Compound	Space group	Case	Theory	Remark	Result
Fe8Co7Ni	No. 123	+1% biaxial strain in the (001) plane	DFT (PBE)	-	density of states within about 0.4 eV of the Fermi level 0.802 states/eV per atom; spin polarisation near the Fermi level -60.36 %; largest spin moment on one atom 2.829 μB; energy relative to the unstrained cell 1.489 meV/atom; mean in-plane stress, positive in tension 2.195 GPa
TeSe	No. 63	-	DFT (PBEsol)	-	density of states within about 0.4 eV of the Fermi level 0.564 states/eV per atom
NbPt3Se8	No. 10	-	DFT-LDA	-	density of states within about 0.4 eV of the Fermi level 0.414 states/eV per atom
MoW2N3	P-62c	+2% biaxial strain in the (11-20) plane, other dimensions held	vdW-DF	-	density of states within about 0.4 eV of the Fermi level 0.478 states/eV per atom
W3Mo5N8	No. 156	at 2 GPa	DFT (PBE)	-	density of states within about 0.4 eV of the Fermi level 0.384 states/eV per atom
Cr3O	No. 163	-1.2% uniaxial strain along [0001]	DFT (PBE)	-	density of states within about 0.4 eV of the Fermi level 1.110 states/eV per atom
HfZrVRe3	No. 186	-	DFT (PBEsol)	-	density of states within about 0.4 eV of the Fermi level 0.793 states/eV per atom
Sn4Si4C5Ge3	P3m1	-	DFT-LDA	-	density of states within about 0.4 eV of the Fermi level 0.155 states/eV per atom
MgCd3Sn2O6	P3m1	on the lattice of MgCd3Zn2O6	WC	-	density of states within about 0.4 eV of the Fermi level 0.158 states/eV per atom
Ba3Mg2Hf3Bi10	Amm2	-	revPBE	-	density of states within about 0.4 eV of the Fermi level 0.606 states/eV per atom
CoNi3Si8	No. 12	-	DFT (PBEsol)	-	density of states within about 0.4 eV of the Fermi level 0.193 states/eV per atom
Ge7SiC8	No. 156	+1.6% biaxial strain in the (0001) plane	GFN1-xTB (tight binding)	-	density of states within about 0.4 eV of the Fermi level 0.210 states/eV per atom; energy relative to the unstrained cell 4.972 meV/atom; mean in-plane stress, positive in tension 3.467 GPa
Ag5SnPbO6	P312	-2.25% uniaxial strain along [11-20]	DFT (PBE)	-	density of states within about 0.4 eV of the Fermi level 0.124 states/eV per atom; energy relative to the unstrained cell 1.837 meV/atom; uniaxial stress, positive in tension -1.758 GPa
L10 MnPd	No. 123	+5.4% shear strain between [100] and [001]	DFT (PBE)	doubtful: the run may have ended in a false, metastable or unconverged electronic or spin state	density of states within about 0.4 eV of the Fermi level 0.477 states/eV per atom
CrTiCN	No. 47	-	DFT (PBEsol)	-	density of states within about 0.4 eV of the Fermi level 0.181 states/eV per atom; largest spin moment on one atom 2.524 μB
EuSi2	No. 213	-	DFT (PBEsol)	-	density of states within about 0.4 eV of the Fermi level 1.678 states/eV per atom; spin polarisation near the Fermi level 88.60 %; largest spin moment on one atom 6.559 μB